CuTiB [P-3m1], +3% biaxial strain in the (0001) plane by r²SCAN -> strain energy per atom 19.28 meV atom⁻¹, mean in-plane stress σ_∥ (positive = tensile) 8.620 GPa
CuNi6Ge [P-6m2], +3% uniaxial strain along [1-100], other dimensions held by MACE-MPA-0 (machine-learned potential) -> strain energy per atom 7.798 meV atom⁻¹, uniaxial stress (tension positive) 7.190 GPa